{"compound": "low-density amorphous structure of InGaZnO₄ at 4.75 grams per cubic centimetre", "system": "24 Zn atoms, non-defective cell, melt-quench realization 8", "method": "r2SCAN with semicore states", "remark": "such values missed their lab check; a learned potential made the glass", "mean size of the quadrupole coupling C_Q of ⁶⁷Zn (over all) [MHz]": 33.5, "mean size of the quadrupole coupling C_Q of ⁶⁷Zn (over the 5 bonded to 3 O) [MHz]": 52.2, "mean size of the quadrupole coupling C_Q of ⁶⁷Zn (over the 17 bonded to 4 O) [MHz]": 28.6}